First-principles data

alpha-aluminium trifluoride [R3̄c] / r²SCAN / lattice vibrational free energy at 50 K 72 meV atom⁻¹ / lattice vibrational free energy at 100 K 71 meV atom⁻¹ / lattice vibrational free energy at 200 K 65 meV atom⁻¹ / lattice vibrational free energy at 298 K 51 meV atom⁻¹ / lattice vibrational free energy at 600 K -25 meV atom⁻¹ / lattice vibrational free energy at 1000 K -180 meV atom⁻¹
chalcopyrite MgSb₂Sn / r²SCAN (remark: signs depend on the cell's orientation) / SHG coefficient d14 256 pm/V
GdKNaNbO₅ [P4/nmm] / r²SCAN / lattice vibrational free energy at 50 K 57 meV atom⁻¹ / lattice vibrational free energy at 100 K 55 meV atom⁻¹ / lattice vibrational free energy at 200 K 43 meV atom⁻¹ / lattice vibrational free energy at 298 K 22 meV atom⁻¹ / lattice vibrational free energy at 600 K -79 meV atom⁻¹ / lattice vibrational free energy at 1000 K -269 meV atom⁻¹
Ag₃F₃MoO₃ [R3] / r²SCAN / calculated energy gap 2.1 eV